First-principles data

[r2SCAN+rVV10] Mg₂ZnO₃ (Immm), (010) facet, film 4.3 angstroms in thickness: ionization potential = 5.16 eV